DFT results

formula, space group, case, functional, remark, substitution energy [eV]
tetragonal YSi₂, -, "Sr incorporated on the Y sublattice, 1-in-10 replacement", MACE-MPA-0 (machine-learned potential), -, 1.01
RhCo5Al6, P4/mmm, "Zn substituting for Al (site 1 of 3), 1 in 24", PBEsol, -, 1.06
intermetallic Nb₁₄MoIn, P4/mmm, "vanadium incorporated on the Nb sublattice (site 2 of 5), 1-in-28 replacement", LDA, doubtful: it includes the strain energy of another functional's geometry, 0.41
Ir2PtNiAl4, P4mm, "Zn substituting for Ir (8-fold site), 1 in 8", PBEsol, -, 2.05
intermetallic MgAuIn, F4̄3m, "Cd incorporated on the In sublattice, 1-in-16 replacement", OFR2, doubtful: it includes the strain energy of another functional's geometry, 0.30
intermetallic MgAgBi, P4/nmm, "Ge incorporated on the Bi sublattice, 1-in-8 replacement", LDA, doubtful: it includes the strain energy of another functional's geometry, 0.18
intermetallic CaAg₂Sn, Pmmn, "Sr incorporated on the Ca sublattice, 1-in-8 replacement", N12, doubtful: it includes the strain energy of another functional's geometry, 0.40
HfB₂ (hafnium boride), P3̄m1, "Sn incorporated on the Hf sublattice, 1-in-18 replacement", PBEsol, -, 7.03
LaYPd5Ga2, P4/mmm, "Si substituting for Ga, 1 in 8", PET-OMAD-S (machine-learned potential), -, -0.65
intermetallic MgTiCu₄, F4̄3m, "Zr incorporated on the Ti sublattice, 1-in-4 replacement", HSE06, doubtful: it includes the strain energy of another functional's geometry, -0.70
Bi₂O₂Te, I4/mmm, "Se incorporated on the Te sublattice, 1-in-5 replacement", SCAN+rVV10, doubtful: it includes the strain energy of another functional's geometry, -0.40
intermetallic TiPd₉Al₂, P4/mmm, "Li incorporated on the Pd sublattice (site 3 of 4), 1-in-36 replacement", SevenNet-0 (machine-learned potential), -, -0.69
SnGe₁₁ (tin germanide), Cm, "In incorporated on the Sn sublattice, 1-in-4 replacement", PET-OMat-S (machine-learned potential), -, 0.36
Ir5Sn7, I4mm, "Ru substituting for Ir (9-fold site), 1 in 15", LDA, doubtful: it includes the strain energy of another functional's geometry, 0.29
LaScGeO₅, C2/c, "Ba incorporated on the La sublattice, 1-in-4 replacement", HSE06, -, 3.92
SnGe3S2Te2, Pm, "P substituting for S (5-fold site), 1 in 8", HSE06, -, 1.14